Computed values

Within r2SCAN, tetragonal ZrBe2 (space group #141) is found to have an elastic shear modulus of 40 GPa and a modulus of elasticity in tension of 108 GPa.
Within r2SCAN, cubic Tl3TaS4 (space group #217) is found to have a net magnetic moment μ of 0.00 μB per atom.
orthorhombic KTiON (space group #29) was studied in r2SCAN, where its elastic shear modulus equals 31 GPa and its modulus of elasticity in tension equals 79 GPa.
Within r2SCAN, Tb2TeS2 (space group Immm) (remark: 4f moments left out) is found to have a net magnetic moment μ of 0.00 μB per atom.
tetragonal MnGeO4 (space group #109) (start: r²SCAN) was studied in spin-polarised G0W0 from r²SCAN, where its r²SCAN-based G₀W₀ offset of the lowest unoccupied d level above the conduction band edge equals 0.00 eV.
a tetragonal RbNaNi2Rh2AlSi3(001) slab (space group #99) (treated as non-magnetic) was studied in r²SCAN+rVV10, where its E_surf equals 0.19 J m⁻².
Within HSE06, rhombohedral Be4HfN4 (space group #160) is found to have a calculated direct band gap of 3.50 eV and a bandgap calculated with spin–orbit coupling (SOC) of 2.65 eV.
La2MgSiN4 (space group P21/m) was studied in r²SCAN+rVV10, where its volume equals 13.7 Å3/atom.
Within HSE06, GaAlSeS (space group R3m) is found to have a calculated band-gap energy of 2.25 eV.
Within r2SCAN, the (0001) surface of Ba3V2O8 (space group R-3m) is found to have an energy of adsorption of H2O of -0.79 eV.
Within PBEsol, Rh3In5Te2 (space group I-43m) is found to have an elastic shear modulus of 44 GPa and a modulus of elasticity in tension of 116 GPa.
a tetragonal TiRh3Zn2(001) slab (space group #129) (sites: 2) was studied in the study of adsorption in the RPA (on RPBE's orbitals and structures), where its RPA energy of atop CO relative to its most stable non-atop site equals -0.20 eV.